Simulation summary

Calculations on Al3 Ir1 La2 (space group R3̄m) with DFT-r2SCAN yield an abs. cross section per particle volume (small sphere in water, 400–700 nm) of 16 μm²/μm³ and an abs. cross section per particle volume (small sphere in water, 700–1350 nm) of 4.0 μm²/μm³. Calculations on Zr3Ni2AuZn3 (space group P-62m) with DFT-r2SCAN yield a first-neighbor distance r(Ni–Zn) of 2.56 Å, a first-neighbor distance r(Au–Zn) of 2.60 Å and a first-neighbor distance r(Zr–Ni) of 2.73 Å. With DFT-HSE06, we obtain for F6 Hg3 O2 Zr1 (space group P3̄m1) a calculated bandgap of 3.71 eV. Calculations on LaCuAsP (space group Imm2) with DFT-r2SCAN yield a calculated bandgap of 0.00 eV. With DFT-r2SCAN, we obtain for TiNbRhIr (space group I-4m2) a N(EF) including spin-orbit coupling of 0.90 per eV per atom and a cohesive energy Ec including the spin-orbit interaction of 6.32 eV/atom. Calculations on Ag2 La8 Ni1 (space group C2/m) with DFT-r2SCAN yield a Bader partial charge averaged over La sites of 0.66 e, a Bader partial charge averaged over Ni sites of -1.81 e and a Bader partial charge averaged over Ag sites of -1.72 e. Calculations on Bi1 La6 P2 S3 (space group C2/m) with r2SCAN+rVV10 yield an imaginary part of the interband dielectric function at 3 eV of 6.0 and an imaginary part of the interband dielectric function at 5 eV of 6.9. With r2SCAN+U+rVV10, we obtain for CsRbCuBr4 (space group P21) a first-neighbor distance r(Cu–Br) of 2.36 Å, a first-neighbor distance r(Rb–Br) of 3.37 Å and a first-neighbor distance r(Cs–Br) of 3.64 Å. With DFT-r2SCAN, we obtain for S1 Sc3 Te1 (space group P2₁/m) a stiffness matrix element C46 of -1.0 GPa. With DFT-r2SCAN, we obtain for Ga2 Mn1 Pd8 (space group C2/m) a Bader partial charge averaged over Mn sites of 0.96 e, a Bader partial charge averaged over Pd sites of -0.30 e and a Bader partial charge averaged over Ga sites of 0.71 e. With r2SCAN+U, we obtain for CrSbO5 (space group C2/c) a bandgap pressure coefficient αP of 9.6 meV/GPa, a calculated ∂Eg/∂(ln V) of -0.61 eV, a calculated volume deformation potential of the minimum direct band gap of -0.53 eV, a normalized volume derivative of the magnetic moment, (V/M)(dM/dV) of 0.09 and a bulk modulus of 62.9 GPa. With DFT-r2SCAN, we obtain for In6 Ir1 (space group P4/mmm) (remark: elastically unstable) a stiffness matrix element C11 of 89.9 GPa, a stiffness matrix element C12 of 50.3 GPa, a stiffness matrix element C13 of 45.8 GPa, a stiffness matrix element C33 of 75.2 GPa, a stiffness matrix element C44 of -4.0 GPa and a stiffness matrix element C66 of 14.0 GPa. Calculations on Al2 Bi1 P1 (space group I4̄2d) with r2SCAN+rVV10 yield a ΔEf of -0.30 eV/atom. Calculations on Sc3 Zn11 (space group Immm) with DFT-r2SCAN yield a bare Drude plasma energy of 4.15 eV, a smallest principal value of unscreened ħω_p of 3.51 eV, a position of the lowest plasmon resonance of 13.14 eV, a Q_LSP (−ε′/ε″) at 633 nm of 0.39, an absorptance averaged over the solar spectrum in the opaque limit of 37 % and a visible transmittance T_vis at a film thickness of 10 nm of 30 %. With DFT-r2SCAN, we obtain for O9 Ra3 Re2 (space group R3̄m) an electric field gradient Vzz at Re of 1.39 ×10²¹ V/m², a ηQ(Re) of 0.00, an unsigned quadrupole coupling constant (QCC) of Re of 65.3 MHz and a highest zero-field quadrupole resonance frequency of the Re nuclei of 19.6 MHz. With DFT-HSE06, we obtain for rubidium tetrachlorocuprate (Rb₂CuCl₄) (space group P4/mmm) a calculated bandgap of 2.97 eV. Calculations on C14H18BrF2NO3 (space group P21) with DFT-r2SCAN yield a r2SCAN Eg w/o SOC of 4.48 eV. With DFT-r2SCAN, we obtain for Hf1 Rh3 Y2 (space group P3̄m1) a DOS at the Fermi level of 0.59 per eV per atom. With DFT-r2SCAN, we obtain for B6 Ba7 In1 O18 (space group R3̄) a modulus of rigidity (G) of 27.4 GPa, a Young's modulus (Y) of 72.1 GPa, a Poisson's ratio of 0.31, a D_calc of 4.93 g cm⁻³, a bulk modulus of 62.0 GPa and a universal elastic anisotropy (AU) of 0.37. With DFT-r2SCAN, we obtain for Hf1 N2 Sc1 (space group P6₃/mmc) a ΔEf of -2.03 eV/atom. With DFT-r2SCAN, we obtain for Nb3WMo (space group C2/m) a Nb 4d partial density of states at the Fermi level per eV per Nb atom of 0.68, a W 5d partial density of states at the Fermi level per eV per W atom of 0.48 and a Mo 4d partial density of states at the Fermi level per eV per Mo atom of 0.45. With DFT-r2SCAN, we obtain for Ni1 Se3 Y4 (space group Cmmm) an electric field gradient Vzz at Ni of 2.33 ×10²¹ V/m², a ηQ(Ni) of 0.49, an unsigned quadrupole coupling constant (QCC) of Ni of 9.13 MHz and a highest zero-field quadrupole resonance frequency of the Ni nuclei of 4.74 MHz. Calculations on Nb1 Pt2 Ti1 (space group P4/mmm) with DFT-r2SCAN yield a N(EF) including spin-orbit coupling of 0.78 per eV per atom and a cohesive energy Ec including the spin-orbit interaction of 6.12 eV/atom. Calculations on Hf1 Pu2 S6 Tl3 (space group C2/m) with r2SCAN+rVV10 yield a DOS at the Fermi level of 0.50 per eV per atom. Calculations on lanthanum sulfide chloride (LaSCl) (space group P4/nmm) with r2SCAN+rVV10 shifted to the HSE06 gap yield a n∞ of 2.18, an ε∞ of 4.75, a real part of the complex refractive index at 589 nm of 2.27, a long-wavelength refractive-index anisotropy of 0.086, a double refraction for 589 nm light of 0.108 and a Vd of 18. Calculations on LiNbO3-type zinc metatitanate (space group R3c) with DFT-r2SCAN yield a Pugh's ductility index (B/G) of 2.48, a speed of sound (longitudinal) of 7.58 km s⁻¹, a S-wave velocity VS of 3.88 km s⁻¹, a Debye velocity of 4.35 km s⁻¹, a T_Debye of 596 K and a minimum phonon thermal conductivity of 1.8 W/(m K). Calculations on Al3 Y3 Zn1 (space group C2/m) with DFT-r2SCAN yield a normalized volume derivative of the magnetic moment, (V/M)(dM/dV) of -0.12 and a bulk modulus of 69.7 GPa. With DFT-r2SCAN, we obtain for Ba3 Ir2 O7 (space group I4/mmm) a spectral position of the reflectivity minimum of 400 nm and a reflectivity at the dip of 13 %. With DFT-HSE06, we obtain for Ca1 Cd3 O4 (space group Cmmm) a calculated lowest direct bandgap of 1.59 eV and a calculated SOC-corrected band gap of 1.59 eV. Calculations on Cs3Ag2NpBr9 (space group P-3m1) with r2SCAN+rVV10 yield a ΔEf of -1.53 eV/atom. With DFT-r2SCAN, we obtain for Pr5Ru2O12 (space group C2/m) a stiffness matrix element C46 of 5.8 GPa. With r2SCAN shifted to the HSE06 gap, we obtain for F6 In3 Sc1 (space group I4/m) a direct-transition absorption onset at α = 1 × 10⁴ cm⁻¹ of 3.46 eV, a calculated offset of the absorption onset above the band gap of 0.78 eV, a direct-transition absorption onset at α = 10 × 10⁴ cm⁻¹ of 3.91 eV, a direct optical absorption coefficient α at λ = 589 nm of 0.00 per μm and a photovoltaic efficiency limit of a 0.5 μm film from direct optical transitions of 1.0 %.